Calculated properties

formula, space group, functional, incompressibility [GPa]
InGeTe3, No. 162, PET-OMat-S+D3(BJ) (machine-learned potential), 25
Co2NiAg, No. 99, GGA-PBEsol, 186